* TaAu4 (space group C2/m, #12): LDA near-Fermi-level density of states (DOS, window half-width ≈ 0.4 eV) 0.668 states/eV per atom
* Co2Ni3Si10 (space group I4/mmm, #139), substitutional Al impurity at the Si site (Al_Si) (site 3 of 3), doped with 10% aluminum: PBEsol near-Fermi-level density of states (DOS, window half-width ≈ 0.4 eV) 0.207 states/eV per atom
* Zr4As3N (space group Pm-3m, #221): r2SCAN near-Fermi-level density of states (DOS, window half-width ≈ 0.4 eV) 0.482 states/eV per atom, maximum zone-centre vibrational frequency of the computational cell 285.5 cm-1
* Sr2Pd5P2 (space group P4/mmm), neutral Sr vacancy (16-fold site), 36-atom cell: HSE06 near-Fermi-level density of states (DOS, window half-width ≈ 0.4 eV) 0.338 states/eV per atom
* TiIrCo4 (space group F-43m): AM05 near-Fermi-level density of states (DOS, window half-width ≈ 0.4 eV) 1.299 states/eV per atom, spin polarization near the Fermi level -54.91 %, largest on-site spin moment 1.495 μB
* FeCo2PtN (space group P4/mmm, #123): PBEsol near-Fermi-level density of states (DOS, window half-width ≈ 0.4 eV) 0.950 states/eV per atom, spin polarization near the Fermi level -52.34 %, largest on-site spin moment 2.473 μB
* Cr4AlB6 (space group Cmmm, #65), substitutional In impurity at the Al site (In_Al), 1 in every 4 substituted: MS0 near-Fermi-level density of states (DOS, window half-width ≈ 0.4 eV) 0.376 states/eV per atom
* Pu4AsP3 (space group Pm-3m, #221): PBEsol+SOC near-Fermi-level density of states (DOS, window half-width ≈ 0.4 eV) 2.487 states/eV per atom, largest on-site spin moment 4.392 μB, max. abs. orbital moment on a single atom 2.914 μB, E_mix (ref. PuAs and PuP, both Fm-3m) 14.16 meV atom⁻¹
* ZrV6Sn4 (space group C2/m): PBEsol (remark: doubtful: it relaxed to a cell whose proportions differ from the given one's by over 8%) near-Fermi-level density of states (DOS, window half-width ≈ 0.4 eV) 0.679 states/eV per atom
* ZrCoZnIn (space group F-43m, #216), neutral antisite In on the Zn sublattice (In_Zn), 32-atom simulation cell: PBEsol near-Fermi-level density of states (DOS, window half-width ≈ 0.4 eV) 0.379 states/eV per atom
* Sc4GeSe3 (space group I4/mmm, #139), neutral Sc self-interstitial (Sc_i), 32-atom simulation cell: PBEsol near-Fermi-level density of states (DOS, window half-width ≈ 0.4 eV) 0.459 states/eV per atom
* Ba3Sr2Sb3 (space group P63/mcm, #193): HSEsol near-Fermi-level density of states (DOS, window half-width ≈ 0.4 eV) 0.326 states/eV per atom
* Zr2Ti3V3N4 (space group Pm, #6), substitutional B impurity at the N site (B_N) (next to 2 Ti and 4 V), 1 in every 8 substituted: PBEsol near-Fermi-level density of states (DOS, window half-width ≈ 0.4 eV) 0.624 states/eV per atom
* LiMgRh2Zn2 (space group P1, #1): PBEsol near-Fermi-level density of states (DOS, window half-width ≈ 0.4 eV) 0.416 states/eV per atom, E_mix (ref. MgRhZn and LiRhZn, both Amm2) 1.547 meV atom⁻¹
* Nb3Se4 (space group P63/m, #176), substitutional As impurity at the Nb site (As_Nb), 1 in every 12 substituted: r2SCAN+D3(BJ) near-Fermi-level density of states (DOS, window half-width ≈ 0.4 eV) 0.410 states/eV per atom
* ScPdGa4 (space group P21/m, #11), neutral vacant Pd site (Va_Pd), 24-atom simulation cell: HSE06 near-Fermi-level density of states (DOS, window half-width ≈ 0.4 eV) 0.264 states/eV per atom